Computed values

ZrTiN [Pmmn], interstitial H | DFT (r2SCAN) | binding energy of one added H atom: 0.87 eV | volume that one added H atom takes up: 1.0 Å³ | change of the cell's net moment with one H atom added: 0.00 μB
Pd5Cd2Tl [I4/mmm], interstitial H | DFT (r2SCAN) | binding energy of one added H atom: -0.05 eV | volume that one added H atom takes up: 3.1 Å³ | change of the cell's net moment with one H atom added: 0.00 μB